DFT results

BaAgTiTaO6 in F-43m, #216
functional: DFT-HSE06
optical dielectric constant: 5.36
frequency of the lowest Γ-point optical mode: -138 1/cm
highest Γ-point phonon frequency including LO–TO splitting: 872 1/cm

BaSrZr2SeS5 in Pmc21
functional: r²SCANh
optical dielectric constant: 7.70
frequency of the lowest Γ-point optical mode: 45 1/cm
highest Γ-point phonon frequency including LO–TO splitting: 411 1/cm

Ca7(CN2)3F8 in R-3m, #166
functional: r²SCANh
optical dielectric constant: 2.51
frequency of the lowest Γ-point optical mode: 19 1/cm
highest Γ-point phonon frequency including LO–TO splitting: 2241 1/cm

Al2V4O13 in C2/m, #12
functional: r²SCAN+U
optical dielectric constant: 5.44
frequency of the lowest Γ-point optical mode: 86 1/cm
highest Γ-point phonon frequency including LO–TO splitting: 1055 1/cm
lowest polar phonon frequency: 86 1/cm
Δn(0): 2.82